Calculated properties

| formula | space group | case | functional | remark | result |
|---|---|---|---|---|---|
| ruthenium silicide Ru2Si | Pnma | - | optB88-vdW//rev-vdW-DF2 | - | ΔH_f(298 K), harmonic approximation -0.303 eV/atom |
| ZnO (zinc oxide) | P63mc | IDB* configuration of the (10-10) inversion domain boundary, with a periodicity of 31 Å | HSE06 on r²SCAN geometries | not checked against measurements | calculated E_g without the fault 2.544 eV |
| 58° (5 -7 2 11)/(5 -3 -2 -1) asymmetric GB in hcp Ru | - | - | r²SCAN | - | area-normalized excess volume 0.31 Å; shortest Ru–Ru interatomic distance 2.27 Å |
| cubic In2O3 (Ia-3) doped with 1.9×10²¹ cm⁻³ Zr (6.25% of the In sites) | - | periodic neutral impurity centers of point group 2, first coordination shell of 6 O, pristine r2SCAN lattice vectors, non-SOC calculation | r²SCAN | the same calculation in HSE06 missed its lab check; another form is close in energy, and other methods may prefer it | calculated energy gap change of the dopant-free host with an equal number of excess electrons in a homogeneous neutralizing background -0.041 eV; blue shift of the absorption edge of the undoped host at the same electron concentration in jellium 1.685 eV; m*_e,opt of the undoped host at matched carrier density with jellium compensation 0.462 m0; unscreened plasma frequency of the undoped host with the same number of electrons in a jellium background 2.39 eV |
| isolated neutral B–Ge atom pair | - | lowest-energy state found, zero impact parameter, as a function of c.m. collision energy | scalar-relativistic MP2 | not checked against measurements | classical turning point at 1 eV 1.476 Å; classical turning point at 3 eV 1.397 Å; classical turning point at 10 eV 1.219 Å; classical turning point at 30 eV 0.991 Å; classical turning point at 100 eV 0.726 Å; classical turning point at 300 eV 0.527 Å |
| reaction 2 NH* → NH2* + N* on Hf/N-terminated HfN(100) | - | - | rev-vdW-DF2 | the program warned about an electronic state | breaking N-H bond distance at the TS 1.33 Å; forming N-H bond distance at the TS 1.31 Å; imaginary frequency of the transition state (magnitude, rigid slab) 1435 cm^-1; total net Bader charge of the adsorbed species in the TS geometry -2.04 e; ZPE correction to the forward barrier -0.08 eV |
| unsupported (110) nanosheet comprising 8 cationic layers of m-HfO2 (P21/c) | - | 1 × (O → 2 F) per face per cell, cell area 38 Å² | one-shot HSE06 on r²SCAN+rVV10 orbitals and geometries | not checked against measurements; the k-mesh can miss a band edge | electron affinity measured from the bulk E_C to the mean of the two surface vacuum levels 3.46 eV |
| amorphous multicomponent oxide with In, Ga and Zn cations in a mole ratio of 1:1:2 | - | Zn atom (neighbours O at 1.85, 1.92 and 2.02 Å; H at 1.65 Å; nearest metal Zn at 2.85 Å; 1.65 Å from the defect) at interstitial H (charge 0; as H on metal; nearest metals Zn at 1.6 Å, Zn at 2.1 Å, Zn at 2.8 Å, Zn at 3.2 Å and In at 3.3 Å) | LAK on r²SCAN geometries | a learned potential made the glass; the structure isn't a minimum in HSE06; the isotropic part lacks core polarization; this form is never the stable one in HSE06 | A_iso(⁶⁷Zn) -6.3 MHz; ⁶⁷Zn hyperfine coupling A_xx (smallest-magnitude principal value) -5.3 MHz; ⁶⁷Zn hyperfine tensor eigenvalue of second-largest magnitude 18.9 MHz; largest-magnitude principal component of the zinc-67 hyperfine interaction -32.7 MHz |
| Hf substituting for one Ta atom at a depth of 2.2 Å in Ta(110) | - | - | RPBE on rescaled rev-vdW-DF2 geometries | the same calculation in rev-vdW-DF2 missed its lab check on pure metals | substitution energy of Hf for Ta relative to bulk Hf and bulk Ta 0.41 eV; segregation energy relative to the equivalent site 4.6 Å below the surface (negative if this site is favored) 0.00 eV |
| clean Mo(110) surface | - | reaction Mo(NtBu)2(NMe2)2 → Mo(NtBu)(NMe2)2* + NtBu* (Mo(NtBu)2(NMe2)2 = bis(tert-butylimido)bis(dimethylamido)molybdenum) at a full inhibitor layer of acetic acid (bound by AcOH → C2H3O* + O* + ½ H2; 3.9 per nm²), 1.54 nm² supercell, gas pressure 10 Pa | transition-state theory on rev-vdW-DF2//r²SCAN+rVV10 | not checked against measurements; an unconfirmed saddle; the inhibitors move aside, over an unknown barrier; the product can fall back, so it assumes a further step that takes 1 s; with estimated vibrations | log10 of the net rate per site in s⁻¹ at 150 °C, for this reaction in the absence of competing ones -16.5; log10 of the net rate per site in s⁻¹ at 250 °C, for this reaction in the absence of competing ones -15.0; log10 of the net rate per site in s⁻¹ at 350 °C, for this reaction in the absence of competing ones -15.5 |
| amorphous InGaZnO4 quenched at 3 K/ps | - | Ga atom (bonded to 4 O; 3.47 Å from the defect) at an O vacancy holding one H (charge +1; as H on metal; the missing O was bonded to 3 In; nearest metals In at 1.9 Å, In at 2.2 Å, In at 2.3 Å, Ga at 2.9 Å and Ga at 3.5 Å) | HSE06 on r²SCAN geometries | such values missed their lab check; a learned potential made the glass | nuclear quadrupole coupling constant C_Q of ⁷¹Ga 11.4 MHz |
| gas-phase reaction Al(CH3)3 + CH3OH → Al(CH3O)(CH3)2 + CH4 | - | - | PW6B95-D3(BJ)//ωB97X-D3(BJ) | the same calculation in ωB97M-V missed its lab check on activation energies | enthalpy of the singlet transition state relative to the separated reactants at 298 K -20.4 kJ mol⁻¹ |
| gaseous MoCl5(NMe3) | - | name: pentachloro(trimethylamine)molybdenum | PBE0-D3(BJ)//ωB97X-D3(BJ) | not checked against measurements | vertical ionisation energy (VIE) 8.56 eV; adiabatic ionisation energy (cation relaxes to weakly associated fragments) 7.99 eV; EA_vert 3.49 eV; adiabatic EA 3.84 eV; anion vertical electron detachment energy (VEDE) 3.99 eV |
| bare TiN(100) slab | - | reaction [CH3O]* + Ru(tmm)(CO)3 → [CH3O]Ru(tmm)(CO)2* + CO (Ru(tmm)(CO)3 = tricarbonyl(trimethylenemethane)ruthenium) at a full inhibitor layer of trimethoxy(propyl)silane (bound by Si(nPr)(OMe)3 → SiC5H13O2* + CH3O*; 1.7 per nm²), surface cell area 1.78 nm² | rev-vdW-DF2//r²SCAN+rVV10 | not checked against measurements; the separated products may be too high | overall energy change of reaction from isolated reactants to isolated products 1.36 eV |
| amorphous SiO2 surface with an OH density of 4.1 nm⁻² | - | reaction O-H* + RuO4 → O-RuO3(OH)* at a full inhibitor layer of pivalic acid (bound by tBuCOOH + OH* → C5H9O2* + H2O; 2.8 per nm²), surface cell area 1.45 nm² | HSE06-D3(BJ)//r²SCAN+rVV10 | not checked against measurements; its electronic state is in doubt; one patch of a glass that a learned potential made; the slab has a lower form | adsorbed-product state energy with respect to the isolated reactants 0.80 eV |
| bulk Cu | Fm-3m | etch reaction Cu(s) + CH3COOH(g) → Cu(CH3COO)(g) + 0.5 H2(g) | r²SCAN+rVV10 | - | overall reaction energy per atom removed 3.20 eV |
| W (tungsten) | Im-3m | randomly distributed Al_W substitutional defects, concentration of 12.0 per 100 host sites | GGA-PBEsol | - | typical Al–Al nearest-neighbor distance 2.94 Å; typical distance d(Al–W) to the closest W atom 2.71 Å; typical W–W nearest-neighbor distance 2.68 Å |
| wurtzite AlN | P63mc | interstitial S, in the lowest form on its migration path | GGA-PBEsol | depends on the cell's size; a rival form or path lies close; not checked against measurements | trace of the relaxation volume tensor for q = -2, E_F at the VBM 20.6 Å^3; defect relaxation volume in charge state -2 at E_F = E_CBM 7.4 Å^3 |
| tetragonal Hf0.5Zr0.5O2 in P42/nmc with La at 12.5% and Ge at 6.25% of the cation sites and O vacancies at 3.12% of the O sites for charge neutrality | - | zero pressure, one Hf13Zr13La4Ge2O62 SQS | HSE06 | not checked against measurements; the tetragonal cell is distorted, and is tetragonal only on average | calculated energy gap (counting any defect levels) 5.38 eV |
| Al-terminated θ-CuAl2(110) / 7 atomic planes of N-terminated rock-salt TaN(111) / Al-terminated θ-CuAl2(110) junction | - | layers named in order from the bottom, domain matching 3:7:3 in surface cells, strain within 2.1%, close-packed rows offset in azimuth by 17° then 17° relative to the preceding layer | r²SCAN | an idealized interface | vertical distance between the facing atomic planes of TaN and the CuAl2 above it 1.61 Å; d_min(N-Al) between the TaN and the top CuAl2 1.91 Å; d_min(N-Cu) between the TaN and the top CuAl2 2.11 Å; d_min(Ta-Al) between the TaN and the top CuAl2 2.96 Å; d_min(Ta-Cu) between the TaN and the top CuAl2 3.11 Å |
| amorphous multicomponent oxide with In, Ga and Zn cations in a mole ratio of 5:1:3 | - | Zn atom (bonded to 4 O; to 5 O without the defect; 3.61 Å from the defect) at interstitial H (charge -1; as H on metal; nearest metals Zn at 1.7 Å, In at 1.9 Å, In at 2.9 Å, Zn at 3.1 Å and In at 3.5 Å) | r²SCAN | such values missed their lab check; a learned potential made the glass; usually not the lowest form at this charge; includes a lasting rearrangement of the glass | ⁶⁷Zn quadrupolar coupling constant C_Q 41.5 MHz; quadrupolar asymmetry 0.17 |
| Si(100)-(2×1), with one H on each dimer atom | - | reaction Ru(chd)(CO)3 → Ru(chd)(CO)2* + CO (Ru(chd)(CO)3 = tricarbonyl(1,3-cyclohexadiene)ruthenium), 1.18 nm² cell, gas at 10 Pa | transition-state theory on HSE06-D3(BJ)//r²SCAN+rVV10 | r2SCAN+rVV10 missed its lab check on sticking probabilities | log10 of the net rate per site in s⁻¹ at 150 °C, for this reaction in the absence of competing ones -11.9; log10 of the net rate per site in s⁻¹ at 250 °C, for this reaction in the absence of competing ones -9.6; log10 of the net rate per site in s⁻¹ at 350 °C, for this reaction in the absence of competing ones -8.1; log10 of the net rate per site in s⁻¹ at 450 °C, for this reaction in the absence of competing ones -6.9 |
| isolated neutral Ba–Pb atom pair | - | energies in the center-of-mass system, classical scattering by the repulsive branch of the lowest state identified | scalar-relativistic CCSD(T) | not checked against measurements; less sure, as one determinant describes the pair poorly | diffusion cross section at 1000 eV 2.40 Å²; diffusion cross section at 3000 eV 1.33 Å² |
| amorphous In-Ga-Zn oxide (In:Ga:Zn = 2:2:1) | - | O atom (bonded to 2 In and 1 Ga; 1.80 Å from the defect) at interstitial H (charge +1; as a hydroxyl; nearest metals Zn at 2.5 Å, Zn at 2.6 Å, Ga at 2.7 Å, In at 2.7 Å and In at 2.9 Å) | HSE06 on r²SCAN geometries | such values missed their lab check; a learned potential made the glass | C_Q (e²qQ/h) of ¹⁷O -4.09 MHz |